We ran B2GP-PLYP-D3(BJ)//ωB97X-D3(BJ) on the gas-phase dissociative ionization e⁻ + GaCl(NMe2) → GaCl + NMe2⁺ (rearranged) + 2 e⁻ (remark: not checked against measurements) and found that its thermochemical threshold energy at 0 K is 6.65 eV.
We ran PBE0-D3(BJ)//ωB97X-D3(BJ) on the gas-phase dissociative electron attachment e⁻ + YCl2(NMe2) → YCl(NMe2) + Cl⁻ (remark: not checked against measurements) and found that its thermochemical threshold energy at 0 K is 1.83 eV.